First-principles data

| formula | symmetry | case | method | κL along the highest-κ direction at 400 K (r2SCAN, BTE) [W m⁻¹ K⁻¹] | isotope-pure κph at T = 400 K, averaged over directions (BTE, r2SCAN) [W m⁻¹ K⁻¹] | four-phonon (4ph) share of scattering among the phonons responsible for heat transport at 400 K from the Peierls–Boltzmann equation in r2SCAN [%] | Λ at κ_cum/κL = 0.5 (r2SCAN phonon BTE, 400 K) [nm] | r2SCAN phonon thermal conductivity in the a direction at 400 K from Boltzmann transport theory [W m⁻¹ K⁻¹] | phonon thermal conductivity along b at 400 K from r²SCAN Boltzmann transport calculations [W m⁻¹ K⁻¹] |
|---|---|---|---|---|---|---|---|---|---|
| Ga2Ag2SeS3 | C2 | temperature: 400 | r²SCAN | 0.66 | 0.61 | 33.4 | 4.8 | 0.56 | 0.61 |